[r2SCAN] GaN with an Al0.9P0.1O1.6 overlayer (remark: a learned potential made the glass): density ρ of the insulating film = 2.54 g/cc, electronic dielectric constant of the gate insulator = 2.39